DFT results

RbHgI3 (P4/mmm) by r2SCAN+rVV10 -> net magnetic moment 0.00 μB per atom
La10Si8O3 (P6/mmm) by r²SCAN -> net magnetic moment 0.00 μB per atom
Ti3WN6 (Ia-3) by r²SCAN -> net magnetic moment 0.00 μB per atom
triclinic TlLu<sub>7</sub>Ge<sub>4</sub>O<sub>20</sub> (P1) by r²SCAN -> net magnetic moment 0.00 μB per atom
orthorhombic Ta<sub>4</sub>Ni<sub>2</sub>Pt<sub>3</sub> (Cmmm) by r²SCAN -> net magnetic moment 0.00 μB per atom
LiYTe2 (P-3m1) by r²SCAN -> net magnetic moment 0.00 μB per atom
tetragonal CuAlSi<sub>2</sub>N<sub>4</sub> (I-4) by r2SCAN+rVV10 -> net magnetic moment 0.00 μB per atom
tetragonal PbAu<sub>8</sub>In<sub>7</sub>Se<sub>16</sub> (P-4) by r²SCAN -> net magnetic moment 0.00 μB per atom
Cd4Te2SeS (R3m) by r2SCAN+rVV10 -> net magnetic moment 0.00 μB per atom
Mg5Rh2Pd (I4/mmm) by r²SCAN -> net magnetic moment 0.00 μB per atom
tetragonal Rb<sub>4</sub>Si<sub>5</sub>O<sub>12</sub> (P-4) by r2SCAN+rVV10 -> net magnetic moment 0.00 μB per atom
orthorhombic KTaB<sub>2</sub>O<sub>6</sub> (Pmn2<sub>1</sub>) by r²SCAN -> net magnetic moment 0.00 μB per atom
BaSrCoUO6 (P21) by r2SCAN+U -> net magnetic moment 0.00 μB per atom
tetragonal Zr<sub>2</sub>TaN<sub>3</sub> (I4/mmm) by r²SCAN -> net magnetic moment 0.00 μB per atom
orthorhombic TeS<sub>2</sub> (tellurium disulfide) (Pbca) by rev-vdW-DF2 -> net magnetic moment 0.00 μB per atom
tetragonal Zn<sub>5</sub>Sb<sub>2</sub>Te<sub>4</sub> (P4<sub>2</sub>/mnm) by r2SCAN+rVV10 -> net magnetic moment 0.00 μB per atom
SmCo2P2 (P4/nmm) by r²SCAN (remark: 4f moments left out; the magnetic order is undecided) -> net magnetic moment 0.14 μB per atom
monoclinic Rb<sub>2</sub>TeO<sub>3</sub> (rubidium tellurite) (P2<sub>1</sub>/c) by r2SCAN+rVV10 -> net magnetic moment 0.00 μB per atom
tetragonal Si<sub>6</sub>Se (I-4m2) by r2SCAN+rVV10 -> net magnetic moment 0.00 μB per atom
tetragonal AgHg<sub>2</sub>InTe<sub>4</sub> (I-42m) by HSE06+D3 -> net magnetic moment 0.00 μB per atom
monoclinic CdZn<sub>3</sub>O<sub>4</sub> (P2<sub>1</sub>) by r²SCAN -> net magnetic moment 0.00 μB per atom
monoclinic Ag<sub>2</sub>HgGeTeSe<sub>3</sub> (Cm) by r2SCAN+rVV10 -> net magnetic moment 0.00 μB per atom
orthorhombic NaTaNb<sub>12</sub>O<sub>33</sub> (Pmmm) by r²SCAN -> net magnetic moment 0.00 μB per atom
LiPtSb2 (P-3m1) by r²SCAN -> net magnetic moment 0.00 μB per atom